Computed values

Calculations on ThIF3 (P-6m2, no. 187) with r2SCAN yield a crystallographic density Dx of 6.38 g/cm3, a signed distance to the hull of all other phases (positive above) of 161 meV per atom and a cohesive energy (E_coh) of 5.49 eV per atom.